First-principles data

compound, symmetry, functional, result
orthorhombic CaCl3FRb2, Immm, r2SCAN+rVV10 shifted to the HSE06 gap, refractive index na at 589 nm 1.57; refractive index nb at 589 nm 1.60; refractive index at 589 nm for light polarized along c 1.60
orthorhombic Ag7In2Zn2, Imm2, r²SCAN, E_f 0.0 eV atom⁻¹
ScTiN, Pnma, HSE, calculated energy band gap 0.0 eV
trigonal Br6IrKNi, P312, r2SCAN+U+rVV10, average Bader volume per K atom 22.4 Å3; average Bader volume per Ni atom 11.1 Å3; average Bader volume per Ir atom 16.4 Å3; average Bader volume per Br atom 34.4 Å3
trigonal Br9Ge2MnRb3, P-3m1, r2SCAN+U+rVV10, in-plane electron effective mass m*ab 0.33 m_e; me* along c 0.37 m_e
tetragonal Mg4Y3, I4/mmm, r²SCAN, "Drude plasma frequency 3.91 eV; Fermi velocity vF (rms) 4.57 ×10⁵ m/s; resistivity–mean free path product (ρλ) 15.6 ×10⁻¹⁶ Ω m²; ωp,min 2.95 eV; largest principal plasma frequency 4.31 eV; resistivity–mean free path product along the best axis 13.2 ×10⁻¹⁶ Ω m²"
tetragonal CuPd14W, P4/mmm, r²SCAN, imaginary part of the dielectric constant due to interband transitions at 0.5 eV 108; imaginary part of the dielectric constant due to interband transitions at 0.75 eV 87; imaginary part of the dielectric constant due to interband transitions at 1 eV 72; imaginary part of the dielectric constant due to interband transitions at 1.25 eV 59; imaginary part of the dielectric constant due to interband transitions at 1.5 eV 42; imaginary part of the dielectric constant due to interband transitions at 2 eV 24
monoclinic InSn3Sr3, C2/m, r²SCAN, C11 61.5 GPa; C12 25.7 GPa; C13 16.5 GPa; C22 64.0 GPa; C23 23.6 GPa; C33 73.8 GPa
triclinic C7H3Cl2NO4, P-1, HSE, calculated direct gap Eg^dir 3.38 eV; calculated band gap in the presence of spin-orbit coupling 3.36 eV
monoclinic NH4Y(SO4)2·H2O, P2_1/c, r²SCAN, nearest-neighbour H–O distance 0.97 Å; nearest-neighbour N–H distance 1.02 Å; nearest-neighbour S–O distance 1.46 Å; nearest-neighbour Y–O distance 2.29 Å
hexagonal Co2Y, P6/mmm, r²SCAN, intensity reflection coefficient at 450 nm 59 %; intensity reflection coefficient at 550 nm 59 %; intensity reflection coefficient at 633 nm 56 %; intensity reflection coefficient at 650 nm 54 %
trigonal Cu6Y2Zn, P-3m1, r²SCAN, imaginary part of the dielectric constant due to interband transitions at 0.5 eV 88; imaginary part of the dielectric constant due to interband transitions at 0.75 eV 65; imaginary part of the dielectric constant due to interband transitions at 1 eV 47; imaginary part of the dielectric constant due to interband transitions at 1.25 eV 38; imaginary part of the dielectric constant due to interband transitions at 1.5 eV 24; imaginary part of the dielectric constant due to interband transitions at 2 eV 12
tetragonal InRh4Ti5, P4/mmm, r²SCAN, magnetization M 0.0 Bohr magnetons per atom
triclinic CaCl8Li2Pu, P-1, r2SCAN+rVV10, energy above the convex hull 47 meV/atom; E_coh per atom 3.90 eV atom⁻¹; ρ_calc 3.09 g/cm3; formation energy E_f calculated with spin–orbit coupling (SOC) -2.270 eV atom⁻¹
orthorhombic Ga4LaZn2, Cmmm, r²SCAN, "number of electrons in occupied 5d states per La atom 2.4; lanthanum 5d band centre (filled states only, Fermi level at zero) -2.40 eV; number of electrons in occupied 4f states per La atom 0.2; lanthanum 4f band centre (filled states only, Fermi level at zero) -1.44 eV; number of electrons in occupied 3d states per Zn atom 9.9; zinc 3d band centre (filled states only, Fermi level at zero) -7.78 eV"
tetragonal As3Ca2MnNi4, P-4m2, r²SCAN, Vzz at the Ca nucleus -0.84 ×10²¹ V/m²; EFG asymmetry (Ca) 0.78; absolute value of the nuclear quadrupole coupling constant of calcium 0.830 MHz; frequency of the uppermost Ca NQR line 0.166 MHz; Vzz at the Mn nucleus 2.18 ×10²¹ V/m²; EFG asymmetry (Mn) 0.00